r2SCAN+U run on iron orthogermanate (I4₁/a, no. 88) finished: maximum phonon frequency = 755 1/cm, highest zone-center longitudinal optical phonon frequency = 745 1/cm, first moment of the normalized phonon density of states = 357 1/cm, Debye characteristic temperature from the first moment of the phonon spectrum = 686 K, largest phonon band gap = 156 1/cm, zero-point vibrational energy (ZPVE) = 66.5 meV/atom
r2SCAN run on Sm2ThS5 (Pnma) finished: maximum phonon frequency = 351 1/cm, highest zone-center longitudinal optical phonon frequency = 351 1/cm, first moment of the normalized phonon density of states = 181 1/cm, Debye characteristic temperature from the first moment of the phonon spectrum = 347 K, largest phonon band gap = 0 1/cm, zero-point vibrational energy (ZPVE) = 33.6 meV/atom
r2SCAN+rVV10 run on silver hexachlororhenate (R-3, no. 148) finished: maximum phonon frequency = 350 1/cm, first moment of the normalized phonon density of states = 158 1/cm, Debye characteristic temperature from the first moment of the phonon spectrum = 302 K, largest phonon band gap = 78 1/cm, zero-point vibrational energy (ZPVE) = 29.3 meV/atom, specific heat cv at 298 K = 0.342 kJ/(kg K)
r2SCAN run on Ba4Mg6F19 (I23) (remark: has imaginary modes; may be too low, without LO-TO splitting) finished: maximum phonon frequency = 503 1/cm
r2SCAN+U run on Ag₃MnF₇ (Cm, no. 8) (remark: may be too low, without LO-TO splitting) finished: maximum phonon frequency = 563 1/cm
r2SCAN run on K₃NpO₄(O₂) (P2₁/c, no. 14) finished: maximum phonon frequency = 887 1/cm, first moment of the normalized phonon density of states = 276 1/cm, Debye characteristic temperature from the first moment of the phonon spectrum = 529 K, largest phonon band gap = 90 1/cm, zero-point vibrational energy (ZPVE) = 51.3 meV/atom, specific heat cv at 298 K = 0.463 kJ/(kg K)
r2SCAN run on BaMg₂Ga₂N₄ (Cm, no. 8) finished: maximum phonon frequency = 704 1/cm, highest zone-center longitudinal optical phonon frequency = 696 1/cm, first moment of the normalized phonon density of states = 350 1/cm, Debye characteristic temperature from the first moment of the phonon spectrum = 671 K, largest phonon band gap = 0 1/cm, zero-point vibrational energy (ZPVE) = 65.0 meV/atom
r2SCAN run on Ag₆Mo₂O₇ClF₃ (P3m1, no. 156) finished: maximum phonon frequency = 858 1/cm, first moment of the normalized phonon density of states = 252 1/cm, Debye characteristic temperature from the first moment of the phonon spectrum = 484 K, largest phonon band gap = 272 1/cm, zero-point vibrational energy (ZPVE) = 46.9 meV/atom, specific heat cv at 298 K = 0.386 kJ/(kg K)